Calculated properties

Q: What does r²SCAN give for the zinc zirconium nitride ZnZrN2 (I-42d)?
A: The density is 5.608 g/cm³, the mean distance to the nearest neighbour is 2.070 Å, the lattice constant a is 4.713 Å, the lattice constant c is 9.846 Å and the mean distance from the Zr site to its 4 nearest neighbours is 2.073 Å.

Task: estimate the r²SCAN result for ordered HgSnAs1.5Sb0.5 (C2).
Answer: energy of formation -0.03 eV per atom

Q: What does r²SCAN give for B3N2As (P3m1) (at 6 GPa)?
A: The resistivity from phonons at 300 K (in the basal plane) is 19.47 μΩ cm, the resistivity from phonons at 300 K (along c) is 35.01 μΩ cm, the electron-phonon coupling constant λ is 0.305 and the electrons' mean free path at 300 K is 14.72 nm.

Task: estimate the optPBE-vdW result for YLu3Sb2S2 (Cm).
Answer: density of states within about 0.2 eV of the Fermi level 0.386 states/eV per atom

Q: What does r²SCAN give for the Co-Pt-Al compound CoPt3Al4 (R3)?
A: The lattice constant a is 6.817 Å, the lattice constant c is 8.301 Å, the density is 11.21 g/cm³, the mean distance to the nearest neighbour is 2.490 Å, the shortest distance from Pt to its first shell of neighbours is 2.503 Å and the longest distance from Pt to its first shell of neighbours is 2.994 Å.

Task: estimate the SCAN+rVV10 result for the scandium gold oxide ScAuO2 (R-3m) (ε_biax = +3% in the (0001) plane).
Answer: energy relative to the unstrained cell 14.96 meV/atom and mean in-plane stress, positive in tension 6.061 GPa

Q: What does PBEsol give for BCu2InS4 (I-4)?
A: The energy of formation is -0.44 eV per atom.

Task: estimate the PBEsol result for Ti2Ru3AgAl2 (P4/mmm).
Answer: resistivity at 300 K 17.2 μΩ cm

Q: What does PBEsol give for CsLaSe2O8 (P-3m1)?
A: The elastic constant C44 is 9.24 GPa and the longitudinal speed of sound in a polycrystal is 2.837 km/s.

Task: estimate the r²SCAN result for ordered Mn3GaSn0.5Si1.5 (Cmmm) (remark: doubtful: it relaxed to a cell whose proportions differ from the given one's by over 8%).
Answer: energy of formation -0.10 eV per atom

Task: estimate the PBEsol result for AgBr2Cl4Fr2Sc (I4/mmm).
Answer: elastic constant C13 22.56 GPa, elastic constant C33 54.74 GPa, elastic constant C44 10.31 GPa, Poisson's ratio (Hill average) 0.333, longitudinal speed of sound in a polycrystal 2.904 km/s and transverse speed of sound in a polycrystal 1.452 km/s

Task: estimate the PBEsol result for the vanadium carbide V4C (I41/amd).
Answer: lowest optical phonon at the zone centre (negative if imaginary) 77.71 cm⁻¹